Calculated properties

crystal; space group; theory; result
intermetallic BaPdAgSn2; P4/nmm, #129; DFT (r2SCAN); "Pd–Sn nearest-neighbor distance 2.71 Å; Ag–Sn nearest-neighbor distance 2.84 Å; Ba–Sn nearest-neighbor distance 3.62 Å"
Ba2LaAl2As4; C2/m; r2SCAN+rVV10; "Al–As nearest-neighbor distance 2.44 Å; La–As nearest-neighbor distance 3.04 Å; Ba–As nearest-neighbor distance 3.34 Å"